Crystal  Space group  System  Theory  Remark  Result  measured
Rh2NiInC (rhodium nickel indium carbide)  P4/mmm, #123  neutral nickel vacancy defect, supercell of 30 atoms  r²SCAN  -  D(E) averaged from about 0.4 eV below to about 0.4 eV above E_F 0.466 states/eV per atom  -
Ta2Si  I4/mcm  -  HSE  -  D(E) averaged from about 0.4 eV below to about 0.4 eV above E_F 0.433 states/eV per atom  -
ordered Sn0.4Si0.2Ge0.4  Cm, #8  phosphorus substitutional on germanium (next to 1 Ge, 1 Si and 2 Sn), 6.25% P-doped  rev-vdW-DF2  -  D(E) averaged from about 0.4 eV below to about 0.4 eV above E_F 0.167 states/eV per atom  -
ordered Mg7In0.5Ga0.5  P4/mmm, #123  neutral nitrogen interstitial, supercell of 64 atoms  r²SCAN  doubtful  D(E) averaged from about 0.4 eV below to about 0.4 eV above E_F 0.344 states/eV per atom  -
Ta-V-W compound TaV2W3  P4/mmm, #123  rhenium substitutional on tungsten (next to 8 V and 6 W), substitution level 1/12  HSE  -  D(E) averaged from about 0.4 eV below to about 0.4 eV above E_F 0.634 states/eV per atom  -
Mn-Pd-In compound MnPd6In  P4/mmm, #123  neutral indium vacancy defect, supercell of 32 atoms  HSE  -  D(E) averaged from about 0.4 eV below to about 0.4 eV above E_F 0.490 states/eV per atom; spin polarization P close to the Fermi level -33.69 %; total magnetic moment per cell 22.34 μB; highest spin moment of any atom 4.455 μB  -
Sc4InS2  Cmcm  -  HSE  -  D(E) averaged from about 0.4 eV below to about 0.4 eV above E_F 0.482 states/eV per atom  -
L12 FePd3  -  -  HISS  -  D(E) averaged from about 0.4 eV below to about 0.4 eV above E_F 0.366 states/eV per atom; spin polarization P close to the Fermi level -31.30 %; highest spin moment of any atom 3.912 μB  ordered moment = 2.7 μB (Cu3Au type, for Fe)
Rb3As2  C2/c  neutral Li interstitial, 30-atom cell  HISS  -  D(E) averaged from about 0.4 eV below to about 0.4 eV above E_F 0.650 states/eV per atom  -
Ta-Ni-Cu compound TaNi6Cu5  P2/m, #10  neutral tantalum-on-copper antisite (next to 3 Cu, 8 Ni and 1 Ta), supercell of 24 atoms  r²SCAN  -  D(E) averaged from about 0.4 eV below to about 0.4 eV above E_F 0.511 states/eV per atom  -
Ni-Cu-Al compound Ni4CuAl3  P4/mmm, #123  -  HSE  -  D(E) averaged from about 0.4 eV below to about 0.4 eV above E_F 0.323 states/eV per atom  -
Mo-Ru-Co-Al compound MoRuCoAl9  P1, #1  -  r²SCAN  -  D(E) averaged from about 0.4 eV below to about 0.4 eV above E_F 0.255 states/eV per atom; spin polarization P close to the Fermi level -23.20 %; highest spin moment of any atom 1.347 μB  -
Cr3C2  R-3c  -  mBEEF  -  D(E) averaged from about 0.4 eV below to about 0.4 eV above E_F 1.048 states/eV per atom  -
NiAs-type SnCu  -  gold substitutional on tin, substitution level 1/16  HSE  -  D(E) averaged from about 0.4 eV below to about 0.4 eV above E_F 0.263 states/eV per atom  -
VMo5Ge2  P-4m2  neutral V vacancy, 32-atom cell  optB88-vdW  -  D(E) averaged from about 0.4 eV below to about 0.4 eV above E_F 0.566 states/eV per atom  -
Y4CSeS2  P2/m  -  HISS  -  D(E) averaged from about 0.4 eV below to about 0.4 eV above E_F 0.230 states/eV per atom  -
RhNiSi2 (rhodium nickel silicide)  P4mm, #99  -  r²SCAN  -  D(E) averaged from about 0.4 eV below to about 0.4 eV above E_F 0.360 states/eV per atom  -
A15 V3Pd  Pm-3n, #223  nickel substitutional on vanadium, substitution level 1/24  r2SCAN+SOC  -  D(E) averaged from about 0.4 eV below to about 0.4 eV above E_F 1.203 states/eV per atom  -
Y-Rh-Pd compound Y4Rh3Pd  P4/mmm, #123  platinum substitutional on rhodium (site 3 of 3), substitution level 1/12  GGA-PBEsol  -  D(E) averaged from about 0.4 eV below to about 0.4 eV above E_F 0.526 states/eV per atom  -
Mg2Ni3As (magnesium nickel arsenide)  P6_3/mmc, #194  indium substitutional on magnesium, substitution level 1/12  r²SCAN  -  D(E) averaged from about 0.4 eV below to about 0.4 eV above E_F 0.490 states/eV per atom  -
Ta5W2VC8  Cm  -  r²SCAN  -  D(E) averaged from about 0.4 eV below to about 0.4 eV above E_F 0.335 states/eV per atom  -
Hf-Ta-Al compound HfTaAl4  F-43m, #216  -  HSE  -  D(E) averaged from about 0.4 eV below to about 0.4 eV above E_F 0.360 states/eV per atom  -
BaZnAl3  I4mm  Sn substituting for Al (5-fold site), 1 in 15  r²SCAN  -  D(E) averaged from about 0.4 eV below to about 0.4 eV above E_F 0.316 states/eV per atom  -
Ir2Si  Fm-3m  Pb substituting for Si, 1 in 8  LDA  -  D(E) averaged from about 0.4 eV below to about 0.4 eV above E_F 0.840 states/eV per atom  -